First-principles data

| Compound | Case | Functional | Remark | Energy required for desorption of the etch product [eV] |
|---|---|---|---|---|
| α-AlF3(01-12) + 1 AlF3 | reaction Al(OiPr)2* + F* → AlF(OiPr)2(g) at the added Al atom (originally bonded to 5 F), A = 1.92 nm² per surface cell | r²SCAN+rVV10 | not checked against measurements | 4.71 |
| surface-fluorinated monoclinic HfO2(-111) (F coverage: 18.3 atoms/nm²) | reaction Hf(CH3COO)2* + 2 F* → Hf vacancy + HfF2(CH3COO)2(g) at a top Hf atom (originally bonded to 6 F; already out on the surface, 6.3 Å from its lattice site), on a reconstructed surface, cell area 1.31 nm² | r²SCAN+rVV10 | not checked against measurements; the surface has many rebuilt forms, and lower ones may exist; the surface is metastable, as it has a lower form | 3.82 |